First-principles data

DFT-r2SCAN run on amorphous-phase InGaZnO₄, O atom (bonded to 2 In and 1 Ga; 3.65 Å from the defect) at interstitial H (charge +1; as a hydroxyl; nearest metals Zn at 2.2 Å, Ga at 2.3 Å, In at 2.4 Å, In at 2.6 Å and Zn at 2.7 Å) (remark: such values missed their lab check; a learned potential made the glass; the sign means little, as η is near 1) finished: nuclear quadrupole coupling constant C_Q of ¹⁷O = 4.47 MHz, quadrupolar asymmetry parameter η_Q = 0.98
HSE06 on r²SCAN geometries run on amorphous In-Ga oxide (In:Ga = 1:2), O atom (bonded to 2 In and 2 Ga; 3.98 Å from the defect) at interstitial H (charge -1; as H on metal; nearest metals Ga at 1.8 Å, In at 1.9 Å, In at 2.7 Å, Ga at 2.9 Å and Ga at 3.4 Å) (remark: such values missed their lab check; a learned potential made the glass; usually not the lowest form at this charge) finished: nuclear quadrupole coupling constant C_Q of ¹⁷O = 1.85 MHz